{"formula": "Y2ScInGa2N6", "sg": "Cm", "xc": "PET-OMat-S (machine-learned potential)", "remark": "doubtful: the cell and its end members may not have kept one structure", "energy relative to the composition-weighted average of Sc₃InGa₂N₆ and Y₃InGa₂N₆ in their Cm forms [meV atom⁻¹]": 13.37}